Simulation summary

TiTaC2 [R-3m], on the lattice of VTaC2 by rSCAN => theoretical energy gap 0.00 eV
ordered Sc0.5In0.5N [C2/m], (001) plane strained biaxially by -2.25% by PET-MAD-S 1.6 (machine-learned potential) => volume 11.6 Å³ per atom